With r2SCAN+rVV10, we obtain for GeMe4 adsorbed on α-cristobalite SiO2(101) with 4.9 single silanols per nm² (associative (non-dissociative) adsorption at 0.61 nm⁻²) a minimum nonbonded C(ads)···H(surf) distance of 2.40 Å and a largest change in d(Ge–C) from the free to the adsorbed molecule of 0.012 Å.